Simulation summary

Cd4Hg3S6Se in R3m (at 1 GPa) was studied in GGA-PBEsol, where its V/N equals 25.0 Å³ per atom.